sinoite (disilicon dinitride oxide), nitrogen vacancy defect next to fluorine on the oxygen site, charge -1, spin 1/2, about C1 symmetry, nucleus: Si with 3 N at 1.75 to 1.77 Å and 1 Si at 2.51 Å, 2.51 Å from the atom with the most spin; DD-PBE0 on HSE06 geometries; net spin on the atom (in its Voronoi cell) 0.185 electrons
gaseous GeF2Br, name: bromodifluorogermyl radical; ωB97M-V//ωB97X-D3(BJ) (remark: not checked against measurements); vertical ionization energy 10.36 eV; adiabatic ionization energy 9.19 eV; vertical electron affinity 2.99 eV; adiabatic electron affinity 3.85 eV; anion vertical detachment energy 4.38 eV
baddeleyite-type hafnium(IV) oxide, chromium on the hafnium site, charge +2, spin 1, about C1 symmetry, nucleus: O with 1 Cr at 1.76 Å and 2 Hf at 2.16 to 2.19 Å, 1.76 Å from the atom with the most spin; hybrid DFT (HSE06) (remark: a lower, rearranged state exists); isotropic ¹⁷O hyperfine coupling a 1.23 MHz; axial ¹⁷O hyperfine coupling b (A∥ = a + 2b) -6.55 MHz; quadrupole coupling eQVzz/h of ¹⁷O -3.46 MHz; field-gradient asymmetry η 0.64; net spin on the atom (in its Voronoi cell) 0.021 electrons; net p spin on the atom (in its PAW sphere) 0.009 electrons
amorphous InGaZnO4 of low density (5.53 g/cm³), Zn atom (bonded to 3 O and 1 H; to 4 O without the defect; 1.74 Å from the defect) at interstitial H (charge -1; as H on metal; nearest metals Zn at 1.6 Å, Zn at 1.7 Å, In at 2.3 Å, Ga at 3.3 Å and Zn at 3.5 Å); LAK on r2SCAN geometries (remark: such values missed their lab check; a learned potential made the glass; usually not the lowest form at this charge); quadrupole coupling C_Q of ⁶⁷Zn 38.5 MHz